Calculated properties

r2SCAN predicts that KW2O6 in P4/mmm has a crystal density of 7.26 g/cm³, a signed distance to the hull of all other phases (positive above) of 31 meV atom⁻¹, a cohesive energy Ec of 6.10 eV atom⁻¹ and an electronic density of states at the Fermi level N(EF) of 0.16 per eV per atom.
r2SCAN predicts that Re2C in P6_3/mmc has a crystal density of 18.32 g/cm³, a cohesive energy Ec of 7.31 eV atom⁻¹ and an electronic density of states at the Fermi level N(EF) of 0.34 per eV per atom.
HSE06 predicts that Al2TeS4 in I4/m has a calculated energy gap of 2.53 eV.
r²SCAN+rVV10, averaged at 300 K gives thallium antimony sulfide in P2_1/c an average effective mass of holes of 0.43 m0.
r²SCAN+rVV10 gives Na2MgSnS4 in I-4 a volume per atom of 24.8 Å³ per atom.
r2SCAN predicts that TaV3H4 in C2/m has a crystal density of 8.28 g/cm³, a signed distance to the hull of all other phases (positive above) of 46 meV atom⁻¹, a cohesive energy Ec of 4.13 eV atom⁻¹ and an electronic density of states at the Fermi level N(EF) of 0.29 per eV per atom.
r²SCAN+D4 gives YTeBr in P21/m an electron density-of-states effective mass of 1.29 m0, a minimum energy separation to the next conduction band for states near the CBM of 0.00 eV, a minimum directional electron effective mass of 0.39 m0, a heaviest principal electron mass of 1.56 m0, an energy separation to the next conduction band at the CBM of 0.03 eV and a m*_DOS,h of 1.55 m0.
r2SCAN gives IrSbS in P2_1/c a formation energy from the elements of -0.56 eV atom⁻¹.
HSE06 predicts that NO3Br in P21 has a calculated min. direct gap of 3.96 eV.
r2SCAN predicts that HfPtZn in Cmcm has a crystal density of 14.26 g/cm³, a signed distance to the hull of all other phases (positive above) of -51 meV atom⁻¹, a cohesive energy Ec of 5.41 eV atom⁻¹ and an electronic density of states at the Fermi level N(EF) of 0.40 per eV per atom.
HSE06 predicts that K2Zn(CO3)2 in P-4 has a calculated energy gap of 5.40 eV.
linear response in PBEsol predicts that ditungsten boride in Cmcm has an electron-phonon mass enhancement parameter λ of 0.52.
r2SCAN predicts that K2TlSbO3 in Cm has a total magnetic moment per atom of 0.00 μB/atom.
r²SCAN+D4 gives Sb3AsO2S4 in P2_1 a volume per atom of 21.2 Å³ per atom.
PBEsol predicts that LaCuIn in P-62m has a total magnetic moment per atom of 0.00 μB/atom.
PET-MAD, anharmonic (SCPH), on a structure that the potential relaxed and DFT didn't gives Na4Ag2Se3 in Immm (temperature: 300) a static ω_min in the supercell (SCPH, ML potential, T = 300 K) of -32 cm⁻¹, a SCPH static frequency of the lowest cell-doubling phonon at 300 K with an MLIP of -27 cm⁻¹, a static SCPH frequency of the lowest zone-center optical mode (when polar) at 300 K using an MLIP of -32 cm⁻¹ and a degree of anharmonicity σ at 300 K from SCPH with a machine-learning potential of 0.67.
HSE06, on the structure from optB86b-vdW, of the electrons alone gives LiPaN2 in R-3m a refractive index n (HSE06) of 2.727 and a HSE06-calculated refractive-index anisotropy Δn of 0.421.
r2SCAN gives Ba2AcNb7O17 in P2/m (wavelength: 555, thickness: 200) a minimum principal-axis plasma energy ħω_p,min of 0.62 eV, an intermediate-to-maximum principal plasma frequency ratio of 0.36, a reflectance at 555 nm of 18 %, a lightness index L* of 49, an a* value of 3 and a CIE 1976 colour parameter b* of 9.
r2SCAN gives Sr2SiS4 in P21 (remark: without LO-TO splitting) a highest-frequency Γ mode without LO–TO splitting of 543 cm⁻¹.
r2SCAN gives CaZn12 in I4/mmm a volume per atom of 15.3 Å³ per atom.
r²SCAN+rVV10 gives Na4Zn4BiP3 in Amm2 a formation energy from the elements of -0.42 eV atom⁻¹.
PBEsol gives LuAu3 in I4/mmm an ωln of 7.5 meV and a λ⟨ω²⟩ of 29 meV².
r2SCAN predicts that SrIn3 in P6_3/mmc has a formation energy from the elements of -0.43 eV atom⁻¹.
an optimally tuned hybrid with spin-orbit coupling predicts that bismuth chloride in R-3c has a calculated energy gap of 2.43 eV.
r²SCAN+D4 predicts that Ta2BSe2 in P-3m1 has a crystal density of 9.74 g/cm³, a signed distance to the hull of all other phases (positive above) of 13 meV atom⁻¹ and an electronic density of states at the Fermi level N(EF) of 0.31 per eV per atom.
r²SCAN+rVV10 gives Lu6SbTe5 in P-3m1 a volume per atom of 27.0 Å³ per atom.
r2SCAN predicts that La2Ge2NH in Amm2 has a volume per atom of 20.5 Å³ per atom.
r²SCAN with spin-orbit coupling gives Mg2PtTe2I4 in P-3m1 a valence-band-edge spin splitting calculated with r²SCAN of 0.000 meV, a Rashba parameter at the VBM (r2SCAN) of 0.00 eV Å, a CB-edge spin splitting Δc from r2SCAN of 0.000 meV, a Rashba coupling strength αR at the bottom of the conduction band in r2SCAN of 0.00 eV Å and a valence-band-edge valley splitting calculated with r²SCAN of 0.000 meV.
PBEsol, harmonic predicts that titanium diantimonide in I4/mcm (element: Sb) has a 1D u_rms (Sb, 298 K, PBEsol) of 0.077 Å.
the Bethe-Salpeter equation (on r²SCAN's bands) gives AgBiP2S6 in P312 a BSE binding energy of the lowest singlet exciton of 0.325 eV, an energy separation from S1 to the first bright excitonic state of 173 meV, an energy difference ΔE between the first non-dark singlet state and the lowest singlet state of 173 meV, a total oscillator strength of the lowest bright exciton of 0.66 per nm³, a first bright exciton's oscillator strength in its most strongly absorbed polarisation of 1.0 per nm³ and a singlet–triplet energy gap ΔEST of 47.3 meV.
r2SCAN gives Sr2Pt in Pnma (non-spin-polarized) a formation energy from the elements of -0.70 eV atom⁻¹.
r²SCAN+D4 predicts that zinc metaborate in C2 has a crystal density of 3.73 g/cm³. In the lab, ZnB2O4 (phase not stated) shows a density of 4.2 g/cm³ (single crystal).